## cobalt distannide (CoSn<sub>2</sub>) (I4/mcm, no. 140)
vdW-DF3-opt1 results
density of states within about 0.2 eV of the Fermi level: 0.515 states/eV per atom

## ZrRhAuZn (I-4m2, no. 119)
WC results
mean Fermi velocity: 1.824 10⁵ m/s

## LiBaTlSb<sub>2</sub> (I-4m2, no. 119)
PET-OMat-S (machine-learned potential) results
energy of formation: -0.6 eV per atom

## PbZnSn<sub>2</sub>Sb<sub>4</sub> (I-4, no. 82), at 4.5 GPa
PBEsol results
density of states within about 0.2 eV of the Fermi level: 0.525 states/eV per atom

## Cd4S3Se (I4/mmm)
PET-MAD-S 1.6 (machine-learned potential) results
energy of formation: -0.7 eV per atom

## Pt<sub>2</sub>AuCu (P4/mmm, no. 123), on the lattice of Ni2AuCu
r2SCAN results
density of states within about 0.2 eV of the Fermi level: 0.683 states/eV per atom
mean Fermi velocity: 5.268 10⁵ m/s

## ZrNiCuAl (F-43m, no. 216)
mBEEF results
calculated band gap: 0.0 eV

## CoB2O4 (C2/c)
SCAN results
remark: not the ground state; doubtful: it includes the strain energy of another functional's geometry
energy of formation: -2.2 eV per atom